Crystal & Space group & Case & Method & Remark & Substitution energy E_sub [eV] \\
\hline
ZrPt7Ge2 & Fmmm, no. 69 & Fe_Pt center (10-fold site), 1 out of 21 & SevenNet-l3i5 (machine-learned potential) & - & 0.85 \\
W2Ru3Ir3 & Pm, no. 6 & Ag_Ir center (site 3 of 3), 1 out of 12 & DFT (PBEsol) & - & 2.20 \\
N-phase NaNbO3 & - & Pb_Na center, 1 out of 8 & MS-PBEl & doubtful: it includes the strain energy of another functional's geometry & 3.05 \\
TiSnSe4 & P-3m1, no. 164 & Ga_Sn center, 1 out of 8 & PET-OMat-S (machine-learned potential) & doubtful: it includes the strain energy of another functional's geometry & 0.33 \\
Sn3Ge3Se5Te & P3m1, no. 156 & Sb_Sn center (site 2 of 3), 1 out of 9 & DFT (PBEsol) & - & 0.89 \\
h-BaTiO3 & - & P_O center (site 1 of 2), 1 out of 18 & SevenNet-l3i5 (machine-learned potential) & - & 6.12 \\
Cu4Zn3 & R-3 & Al substituting for Zn, 1 in 12 & BEEF-vdW & doubtful: it includes the strain energy of another functional's geometry & -0.40 \\
Pb6S2Se3Te & Pm, no. 6 & Ge_Pb center (site 5 of 6), 1 out of 12 & hybrid DFT (HSE06) & doubtful: it includes the strain energy of another functional's geometry & 1.01 \\
tetragonal Cr2B & - & Br_B center, 1 out of 8 & SevenNet-0 (machine-learned potential) & - & 7.98 \\
SrIrZnO5 & C2/c & Ga substituting for Zn, 1 in 4 & DFT (PBEsol) & doubtful & -2.07 \\
Mg2Sc6C & Fm-3m, no. 225 & B_C center, 1 out of 4 & hybrid DFT (HSE06) & - & 1.09 \\
NiAu3 & C2/m & Mn substituting for Ni, 1 in 8 & optB88-vdW & doubtful: it includes the strain energy of another functional's geometry & -0.64 \\
Cu2CdSiSe4 & I-42m & Sb substituting for Se, 1 in 16 & hybrid DFT (HSE06) & doubtful: it includes the strain energy of another functional's geometry & 2.06 \\
Ti3Ta2Al2C3 & R3m & Zn substituting for Al (next to 6 Al, 3 Ta and 3 Ti), 1 in 8 & DFT (PBEsol) & - & 0.64 \\
TiVS3 & P21/m & Se substituting for S (4-fold site), 1 in 18 & DFT-LDA & doubtful: it includes the strain energy of another functional's geometry & 0.87 \\
RhPtNiGa & F-43m, no. 216 & Mn_Pt center, 1 out of 8 & DFT (PBEsol) & - & 0.28 \\